First-principles data

[HSE06 hybrid DFT] Ru2Co3 (Immm): computed electronic band gap = 0.00 eV
[r2SCAN meta-GGA] Ag2AlCu4 (R3m, #160), (11-20)-oriented surface, film 4.1 angstroms in thickness: average nearest-neighbour interatomic distance = 2.495 Å, film thickness (nucleus to nucleus) = 2.977 Å, minimum interatomic distance = 2.316 Å
[DFT (PBEsol)] TaZn7 (Fm-3m, #225): DOS near EF (about ±0.4 eV) = 0.334 states/eV per atom
[HSE06 hybrid DFT] Co2Cu5Pt (Cmmm, #65), Ru_Co center (next to 2 Co and 10 Cu), 1-in-8 replacement (remark: doubtful: the cell isn't fully relaxed): substitutional energy = 1.14 eV
[HSEsol] NiY2Zn (Fm-3m, #225), Cu_Ni center, 12.5% Cu substitution: DOS near EF (about ±0.4 eV) = 0.526 states/eV per atom
[DFT (PBEsol)] chalcopyrite magnesium germanium arsenide, Nb_Mg center, 1-in-10 replacement: computed largest energy gap near the Fermi level = 0.429 eV, computed energy gap between occupied and unoccupied states = 0.000 eV
[DFT (PBEsol)] PtPd2Ge4 (R-3m): frequency of the lowest Γ-point optical mode (negative values denote imaginary frequencies) = 36.07 cm^-1
[PET-OMAD-S (machine-learned potential)] Al5As7Ga3P (Pm, #6): incompressibility = 68 GPa